First-principles data

With r2SCAN, we obtain for interstitial F at the Σ7 (321)[-111] symmetric tilt grain boundary in CsCl-type NiAl (most stable interstitial site, one solute atom per 0.92 nm²) (remark: not checked against measurements) a segregation energy from an interstitial site in bulk NiAl (negative if bound) of -1.88 eV.